In on the P site near the interface of Al₂O₃ on In-terminated InP(001) (1.1 Å into the InP from interface 2, the lower cation-terminated (001) face of InP against Al2O3, at a site bonded to 4 In) was studied in hybrid DFT (HSE06) (remark: one site in one model; includes a wider rearrangement of the stack; this method missed its lab check; includes rebonding), where its optical (vertical) defect level for charge -1 → 0, referenced to the valence band edge of InP equals 0.81 eV, its lattice relaxation energy following the vertical -1 → 0 transition equals 0.51 eV and its mass-weighted distortion ΔQ (0/-1) equals 12.8 amu^½ Å.